Computed values

## amorphous SiO2 bearing 4.1 fluorine atoms per square nanometer, MoCl5 adsorbed, 10 Pa gas pressure, 1.45 nm² cell
transition-state theory on r²SCAN+rVV10 results
remark: not checked against measurements; one patch of a glass that a learned potential made; the slab has a lower form
log10 of the equilibrium fractional coverage by the intact molecule, ignoring reactions (250 °C): -7.7